Simulation summary

When tantalum oxynitride (111) [P2₁/c] with a silver bromide (110) [Fm-3m] overlayer is calculated with r2SCAN+rVV10, the W_sep is 0.729 J/m2, the minimum distance across the interface d_min is 2.13 Å and the interface dipole Δ is 0.218 eV.